First-principles data

| compound | space group | functional | remark | energy relative to the P2/c order [meV/atom] |
|---|---|---|---|---|
| InTaO4 | Pnc2 | SCAN+rVV10 | doubtful: it includes the strain energy of another functional's geometry | 28.64 |
| CoNiAlSi2 | Cm | LDA | doubtful: it includes the strain energy of another functional's geometry | 4.232 |
| ordered Sn0.75Ge0.25Te | Cmmm | HSE | doubtful: it includes the strain energy of another functional's geometry | -3.694 |
| Nb2AlGa | C2/c | MACE-MPA-0 (machine-learned potential) | - | 2.960 |